Calculated properties

- monoclinic Sn3HfS8 in P2/m, No. 10, arsenic-on-sulfur substitution (site 2 of 4), doped with 12.5% arsenic: PBE+D3(BJ) calculated gap between filled and empty levels 0.000 eV